crystal	space group	system	method	work function [eV]
hexagonal CoRh (11-20) surface	P-6m2, no. 187	t_film = 5.3 Å	PBE	4.5
iron ditelluride	-	film, in (010) orientation,, ~9 Å thick, outermost Te replaced by Se	PBEsol	4.9